Computed values

| Crystal | Symmetry | Case | Method | Remark | E_surf [J m-2] | experimental value |
|---|---|---|---|---|---|---|
| Ca2MgPt2 | Immm, #71 | (100) slab, 6.4 Å thick | PET-OMat-S (machine-learned potential) | - | 0.92 | - |
| β-YF3-type gadolinium fluoride | - | (010) slab, 10.4 Å thick | r2SCAN | - | 0.66 | - |
| corundum-type indium(III) oxide | R-3c, #167 | (0001) slab, 4.9 Å thick | HSE06 | - | 1.26 | - |
| La2CrGa6 | Fm-3m, #225 | (110) slab, 9.4 Å thick | PBEsol | not the ground state | 1.37 | - |
| Mg4La5Al | P4/mmm, #123 | (110) slab, 5.5 Å thick | HSE06 | doubtful: it includes the strain energy of another functional's geometry | 0.87 | - |
| Ti2PtSi2 | P4/mbm, #127 | (100) slab, 12.4 Å thick | r2SCAN+SOC | doubtful: it includes the strain energy of another functional's geometry | 2.11 | - |
| monoclinic zinc diarsenide | - | (001) slab, 3.9 Å thick | optB88-vdW | doubtful: it includes the strain energy of another functional's geometry | 0.56 | - |
| Hf5MnFe4 | P4/mmm | (110) surface, 4.4 Å film | MACE-MPA-0 (machine-learned potential) | - | 1.95 | - |
| TiNiAl2 | Cmcm, #63 | (001) slab, 12.5 Å thick | r2SCAN | - | 2.33 | - |
| Pt2CuIn | I4/mmm, #139 | (100) slab, 8.1 Å thick | PBEsol | - | 1.76 | - |
| RhCu | I41/amd, #141 | (100) slab, 11.1 Å thick | r2SCAN | - | 2.11 | - |
| Mg5Rh6Te | Cmmm | (010) surface, 19.7 Å film | r2SCAN | - | 1.76 | - |
| Sr2CuGaO3S | P4/nmm | (100) surface, 5.8 Å film | MACE-MPA-0+D3(BJ) (machine-learned potential) | - | 1.12 | - |
| Ga-III | I4/mmm | (100) surface, 11.2 Å film | PBEsol | - | 0.66 | Ga (Cmce): mean surface energy 0.767 J/m² (283 to 293 K) |
| ZrNbSb | I4/mmm, #139 | (001) slab, 22.3 Å thick | AM05 | doubtful: it includes the strain energy of another functional's geometry | 1.07 | - |
| HfNb5C4 | C2/m, #12 | (100) slab, 19.9 Å thick | r2SCAN | - | 2.26 | - |
| BeZnTe2 | Pmc21 | (010) surface, 21.4 Å film | r2SCAN | - | 0.35 | - |
| K2NiF4-type potassium tetrafluorocobaltate(II) | - | (001) slab, 19.6 Å thick | MS-B86bl | doubtful: it includes the strain energy of another functional's geometry | 0.10 | - |
| Sn5Se5S | C2/m, #12 | (100) slab, 18.3 Å thick | HSE06 | doubtful: it includes the strain energy of another functional's geometry | 0.40 | - |
| fluorite-type iron disilicide | - | (110) slab, 5.7 Å thick | PET-OMAD-S (machine-learned potential) | - | 1.80 | - |
| Ta2Mn3Si | P63/mmc | (10-10) surface, 8.3 Å film | HISS | doubtful: it includes the strain energy of another functional's geometry | 2.31 | - |
| V2Ni13 | P-1, #2 | (100) slab, 8.5 Å thick | HSE06 | doubtful: it includes the strain energy of another functional's geometry | 2.47 | - |
| ZrTi2Nb2N5 | I4mm, #107 | (110) slab, 8.7 Å thick | r2SCAN | - | 1.31 | - |
| wurtzite CdO | P63mc | (11-20) surface, 7.2 Å film | SevenNet-l3i5 (machine-learned potential) | - | 0.71 | CdO (Fm-3m): mean surface energy 0.5 J/m² (rough surface enthalpy from heat of dissolution of powder, heat of solution calorimetry) |
| titanium monosilicide (TiSi) | Cmcm, #63 | (010) slab, 4.7 Å thick | LDA | doubtful: it includes the strain energy of another functional's geometry | 1.91 | - |
| ScMnGe | P4/nmm | (001) surface, 13.4 Å film | LDA | doubtful: it includes the strain energy of another functional's geometry | 1.14 | - |
| Pb5STe4 | C2/m, #12 | (010) slab, 9.0 Å thick | PBEsol | - | 0.32 | - |
| ScZr2In3 | Cmmm | (100) surface, 6.6 Å film | MS0 | doubtful: it includes the strain energy of another functional's geometry | 1.31 | - |
| MgPt5Pd2 | I4/mmm, #139 | (100) slab, 3.9 Å thick | PBEsol | - | 2.13 | - |
| ZrAuCu | P-6m2, #187 | (11-20) slab, 8.9 Å thick | MACE-MPA-0 (machine-learned potential) | - | 1.54 | - |
| Zr8C3N2 | C2/m | (110) surface, 16.7 Å film | PBEsol | - | 2.26 | - |
| SrSbO2Cl | P21/m | (010) surface, 8.3 Å film | HSEsol | doubtful: it includes the strain energy of another functional's geometry | 0.44 | - |